{"formula": "rhombohedral ordered CdS0.5Te0.5", "sg": "R3m, no. 160", "case": "R3m ordering, 50% unlike pairs", "xc": "Stillinger-Weber (force field)", "energy difference ΔE with respect to the R3m arrangement having 25% dissimilar-atom pairs [meV per atom]": 0.187}
{"formula": "rhombohedral ordered Mg0.4Hg0.4Zn0.2Te", "sg": "R3m, no. 160", "case": "R3m ordering, 0% unlike pairs", "xc": "r2SCANh", "remark": "doubtful: it includes the strain energy of another functional's geometry", "energy difference ΔE with respect to the R3m arrangement having 25% dissimilar-atom pairs [meV per atom]": 2.357}